At the r²SCAN level, rhombohedral ZnGeF$_{6}$ (No. 148) shows a net magnetic moment μ of 0.0 Bohr magnetons per atom.
At the r²SCAN level, cubic MnFeCo$_{2}$ (No. 225) shows a net magnetic moment μ of 2.3 Bohr magnetons per atom.
According to r²SCAN+rVV10, monoclinic Ga$_{2}$C$_{4}$As$_{2}$N$_{2}$H$_{16}$S$_{7}$ (No. 15) has a net magnetic moment μ of 0.0 Bohr magnetons per atom.
At the r²SCAN+U level, orthorhombic Sr$_{2}$Ti$_{3}$O$_{8}$ (No. 65) shows a net magnetic moment μ of 0.0 Bohr magnetons per atom.
According to r²SCAN, Al2SiO5 (I41/amd) has a net magnetic moment μ of 0.0 Bohr magnetons per atom.
At the r²SCAN level, orthorhombic Cu$_{2}$CdSiTe$_{2}$Se$_{2}$ (No. 42) shows a net magnetic moment μ of 0.0 Bohr magnetons per atom.
At the r²SCAN level, Ti2Ni2In (P42/mnm) shows a net magnetic moment μ of 0.0 Bohr magnetons per atom.
At the HSE level, Cd8TeS7 (F-43m) shows a net magnetic moment μ of 0.0 Bohr magnetons per atom.
At the r²SCAN+rVV10 level, triclinic Ag$_{2}$HgGeTeSe$_{3}$ (No. 1) shows a net magnetic moment μ of 0.0 Bohr magnetons per atom.
At the r²SCAN0 level, orthorhombic CuCd$_{2}$F$_{5}$ (No. 63) shows a net magnetic moment μ of 0.0 Bohr magnetons per atom.
According to r²SCAN+rVV10, Sc4CoTe (Pnma) (remark: the magnetic order is undecided) has a net magnetic moment μ of 0.0 Bohr magnetons per atom.
According to GGA-PBEsol, orthorhombic La$_{5}$Bi$_{4}$Se (No. 71) has a net magnetic moment μ of 0.0 Bohr magnetons per atom.